First-principles data

BiCuO2 [P21/m] / r²SCAN+rVV10 / elastic stiffness constant C44 29.1 GPa / elastic stiffness constant C55 25.0 GPa / elastic stiffness constant C66 21.9 GPa / elastic stiffness constant C15 15.3 GPa / elastic stiffness constant C25 -6.1 GPa / elastic stiffness constant C35 -16.3 GPa
Pt₈NiLaCa₂ [R-3m, #166] / DFT (r2SCAN) / elastic stiffness constant C11 267 GPa / elastic stiffness constant C12 126 GPa / elastic stiffness constant C13 94.7 GPa / elastic stiffness constant C33 256 GPa / elastic stiffness constant C44 56.1 GPa / elastic stiffness constant C14 8.3 GPa
CuErBaS₃ [Cmcm, #63] / DFT (r2SCAN) / elastic stiffness constant C44 15.5 GPa / elastic stiffness constant C55 36.6 GPa / elastic stiffness constant C66 46.2 GPa
SrTi(AsO4)2 [C2/m] / DFT (r2SCAN) / elastic stiffness constant C46 -15.5 GPa
Au₄Ag [Immm, #71] / DFT (r2SCAN) / elastic stiffness constant C44 32.3 GPa / elastic stiffness constant C55 13.2 GPa / elastic stiffness constant C66 32.6 GPa
AgYCaTe₃ [Pnma, #62] / r²SCAN+rVV10 / elastic stiffness constant C11 65.1 GPa / elastic stiffness constant C12 24.1 GPa / elastic stiffness constant C13 26.4 GPa / elastic stiffness constant C22 88.2 GPa / elastic stiffness constant C23 26.2 GPa / elastic stiffness constant C33 63.8 GPa
La₈Si₅Bi [I-4, #82] / DFT (r2SCAN) / elastic stiffness constant C11 96.2 GPa / elastic stiffness constant C12 28.2 GPa / elastic stiffness constant C13 28.0 GPa / elastic stiffness constant C33 105 GPa / elastic stiffness constant C44 26.1 GPa / elastic stiffness constant C66 24.4 GPa
C₃₀H₂₂Co₂N₄O₁₀ [P-1, #2] / r²SCAN+rVV10 / elastic stiffness constant C45 0.7 GPa / elastic stiffness constant C46 1.9 GPa / elastic stiffness constant C56 3.2 GPa
Ni₂ScYSb₂ [Pm, #6] / DFT (r2SCAN) / elastic stiffness constant C44 60.2 GPa / elastic stiffness constant C55 58.5 GPa / elastic stiffness constant C66 78.8 GPa / elastic stiffness constant C15 -1.4 GPa / elastic stiffness constant C25 0.5 GPa / elastic stiffness constant C35 -0.4 GPa
La2Ir2Al [Immm] / DFT (r2SCAN) / elastic stiffness constant C11 163 GPa / elastic stiffness constant C12 64.8 GPa / elastic stiffness constant C13 104 GPa / elastic stiffness constant C22 167 GPa / elastic stiffness constant C23 68.0 GPa / elastic stiffness constant C33 137 GPa
Zn₁₅Ag₂Ca₂ [R-3m, #166] / DFT (r2SCAN) / elastic stiffness constant C11 146 GPa / elastic stiffness constant C12 50.5 GPa / elastic stiffness constant C13 45.5 GPa / elastic stiffness constant C33 157 GPa / elastic stiffness constant C44 34.7 GPa / elastic stiffness constant C14 -1.1 GPa
CoFeTi₂Sb₂ [P-4m2, #115] / DFT (r2SCAN) / elastic stiffness constant C11 226 GPa / elastic stiffness constant C12 88.2 GPa / elastic stiffness constant C13 75.2 GPa / elastic stiffness constant C33 232 GPa / elastic stiffness constant C44 70.2 GPa / elastic stiffness constant C66 83.3 GPa
Pt₃NiLa₄ [Pmm2, #25] / DFT (r2SCAN) / elastic stiffness constant C11 112 GPa / elastic stiffness constant C12 69.1 GPa / elastic stiffness constant C13 62.9 GPa / elastic stiffness constant C22 105 GPa / elastic stiffness constant C23 76.3 GPa / elastic stiffness constant C33 97.5 GPa
IrCoW₂ [P4/mmm, #123] / DFT (r2SCAN) / elastic stiffness constant C11 409 GPa / elastic stiffness constant C12 253 GPa / elastic stiffness constant C13 209 GPa / elastic stiffness constant C33 517 GPa / elastic stiffness constant C44 202 GPa / elastic stiffness constant C66 247 GPa
Zn₇Ba₂F₁₈ [P-1, #2] / DFT (r2SCAN) / elastic stiffness constant C24 -3.8 GPa / elastic stiffness constant C25 -0.3 GPa / elastic stiffness constant C26 -4.7 GPa / elastic stiffness constant C34 3.6 GPa / elastic stiffness constant C35 -4.3 GPa / elastic stiffness constant C36 1.6 GPa
Ti₃Si [P4₂/n, #86] / DFT (r2SCAN) / elastic stiffness constant C11 226 GPa / elastic stiffness constant C12 101 GPa / elastic stiffness constant C13 75.5 GPa / elastic stiffness constant C33 236 GPa / elastic stiffness constant C44 71.4 GPa / elastic stiffness constant C66 73.6 GPa
MgNi2Sn2 [Pmmn] / DFT (r2SCAN) / elastic stiffness constant C44 55.1 GPa / elastic stiffness constant C55 57.0 GPa / elastic stiffness constant C66 45.3 GPa
ScHfN [P3m1] / DFT (r2SCAN) / elastic stiffness constant C11 308 GPa / elastic stiffness constant C12 57.8 GPa / elastic stiffness constant C13 61.2 GPa / elastic stiffness constant C33 272 GPa / elastic stiffness constant C44 37.7 GPa / elastic stiffness constant C14 22.1 GPa
Ti₈C₅ [R-3m, #166] / DFT (r2SCAN) / elastic stiffness constant C11 385 GPa / elastic stiffness constant C12 97.2 GPa / elastic stiffness constant C13 84.2 GPa / elastic stiffness constant C33 326 GPa / elastic stiffness constant C44 103 GPa / elastic stiffness constant C14 14.2 GPa
AlNb₆Ti₈ [R-3, #148] / DFT (r2SCAN) / elastic stiffness constant C11 183 GPa / elastic stiffness constant C12 105 GPa / elastic stiffness constant C13 98.7 GPa / elastic stiffness constant C33 154 GPa / elastic stiffness constant C44 33.4 GPa / elastic stiffness constant C14 1.2 GPa
Ga₅Co₈Fe₃ [R-3m, #166] / DFT (r2SCAN) / elastic stiffness constant C11 352 GPa / elastic stiffness constant C12 124 GPa / elastic stiffness constant C13 94.0 GPa / elastic stiffness constant C33 381 GPa / elastic stiffness constant C44 81.6 GPa / elastic stiffness constant C14 44.0 GPa
AgMgBaGe₂ [I-4m2, #119] / DFT (r2SCAN) / elastic stiffness constant C11 105 GPa / elastic stiffness constant C12 27.4 GPa / elastic stiffness constant C13 35.5 GPa / elastic stiffness constant C33 93.6 GPa / elastic stiffness constant C44 50.3 GPa / elastic stiffness constant C66 32.6 GPa
Ni₄TiZrHfAs₄ [Pm, #6] / DFT (r2SCAN) / elastic stiffness constant C11 227 GPa / elastic stiffness constant C12 101 GPa / elastic stiffness constant C13 94.7 GPa / elastic stiffness constant C22 234 GPa / elastic stiffness constant C23 108 GPa / elastic stiffness constant C33 272 GPa
NiNb₄ [Fmmm, #69] / DFT (r2SCAN) / elastic stiffness constant C44 58.1 GPa / elastic stiffness constant C55 57.7 GPa / elastic stiffness constant C66 41.7 GPa